Computed values

Calculations on a silver-for-copper substitution in copper metasilicate (Pmma) (site fraction 1/8) with r2SCAN+rVV10 (remark: not the ground state; doubtful) yield a lattice constant a of 8.650 Å.
Calculations on a carbon-for-nitrogen substitution (site 6 of 7) in TiZr5HfN7 (Cm) (site fraction 1/21) with r²SCAN yield a lattice constant a of 5.564 Å, a lattice constant b of 3.213 Å, a lattice constant c of 18.41 Å, a mean distance from the doped site to its 6 nearest neighbours of 2.260 Å and a change in volume per atom of 0.447 %.
Calculations on Y2Mg3 (P4/mmm) with r²SCAN yield a lattice constant a of 3.766 Å, a lattice constant c of 18.81 Å, a density of 3.121 g/cm³, a mean distance to the nearest neighbour of 3.231 Å and a shortest distance between two atoms of 3.141 Å.
Calculations on a tantalum-for-niobium substitution (site 1 of 2) in Mo4Nb3Ti (Pmmm) (site fraction 1/12) with r²SCAN yield a lattice constant a of 3.208 Å, a lattice constant b of 4.529 Å, a lattice constant c of 9.040 Å, a mean distance from the doped site to its 8 nearest neighbours of 2.779 Å and a change in volume per atom of -0.021 %.
Calculations on B4PAs2Sb (Pmm2) with r²SCAN yield a lattice constant a of 3.415 Å, a lattice constant b of 3.417 Å and a lattice constant c of 9.717 Å.
Calculations on a chlorine-for-selenium substitution in HfGeSe (P4/nmm) (site fraction 1/16) with r²SCAN yield a lattice constant a of 3.705 Å, a lattice constant c of 8.229 Å, a mean distance from the doped site to its 5 nearest neighbours of 2.876 Å and a change in volume per atom of -0.047 %.
Calculations on a hydrogen-for-nitrogen substitution (site 1 of 3) in Nb2HfN3 (P-6m2) (site fraction 1/24) with r²SCAN yield a lattice constant a of 3.024 Å, a lattice constant c of 16.60 Å, a mean distance from the doped site to its 6 nearest neighbours of 2.232 Å and a change in volume per atom of 0.038 %.
Calculations on AuSrF4 (I4/mcm) with r²SCAN yield a lattice constant a of 5.841 Å and a lattice constant c of 11.17 Å.
Calculations on a tantalum-for-hafnium substitution in InMn4Hf (F-43m) (site fraction 1/4) with r²SCAN yield a lattice constant a of 7.402 Å, a mean distance from the doped site to its 16 nearest neighbours of 3.078 Å and a change in volume per atom of -0.554 %.
Calculations on a chlorine-for-oxygen substitution (site 2 of 3) in PtSrBaO3 (C2/m) (site fraction 1/18) with r²SCAN yield a lattice constant a of 13.67 Å, a lattice constant b of 4.103 Å, a lattice constant c of 7.545 Å, a mean distance from the doped site to its nearest neighbour of 2.348 Å and a change in volume per atom of 3.022 %.
With r²SCAN, we obtain for InAgAuCa (F-43m) a lattice constant a of 6.981 Å.
Calculations on a mercury-for-zinc substitution in Zn2HfY (P4/mmm) (site fraction 1/16) with r²SCAN yield a lattice constant a of 3.408 Å, a lattice constant c of 6.919 Å, a mean distance from the doped site to its 13 nearest neighbours of 3.156 Å and a change in volume per atom of 1.033 %.